1. NiCu$_3$ (space group R-3m, No. 166): PET-OMat-S (machine-learned potential) formation energy 0.00 eV per atom
2. VNiP$_2$S$_6$ (space group C2, No. 5): DFT (PBE) (remark: doubtful: it includes the strain energy of another functional's geometry) formation energy -0.37 eV per atom
3. Ta$_2$Cu (space group P4/mmm, No. 123): DFT (r2SCAN) (remark: doubtful: it includes the strain energy of another functional's geometry) formation energy 0.69 eV per atom
4. ordered HfSe$_{0.75}$S$_{1.25}$ (space group P3m1, No. 156): rev-vdW-DF2 (remark: doubtful: it includes the strain energy of another functional's geometry) formation energy -1.66 eV per atom
5. NbWS$_3$Se (space group P3m1, No. 156): DFT-LDA (remark: doubtful: it includes the strain energy of another functional's geometry) formation energy -1.01 eV per atom
6. ordered GaSb$_{0.25}$As$_{0.75}$ (space group P-43m, No. 215): DFT (r2SCAN) formation energy -0.37 eV per atom
7. KBaI3 (space group P4/mbm): DFT (r2SCAN) formation energy -1.97 eV per atom
8. Ba$_3$PBi (space group P6$_3$/mmc, No. 194): DFT (PBE) formation energy -0.86 eV per atom